Calculated properties

bare W(110), surface W atom (bonded to 10 W, and to C and Co of the adsorbate; level with the adsorbate-free surface's top heavy atom) beside the adsorbed product of the step Co(C5H5)(CO)* → Co(C5H5)* + CO* (earlier: CoCp(CO)2 dissociates at its bond to CO), coverage 0.88 per nm² by PBEsol ΔSCF on r2SCAN+rVV10 geometries (remark: its lab check passed, but had no case like this; the product may have lower forms) → binding energy of the W 4f7/2 photoemission line (zero at the Fermi level, calibrated using one measured line) 31.31 eV, ΔE_B(W 4f7/2) relative to the substrate line -0.08 eV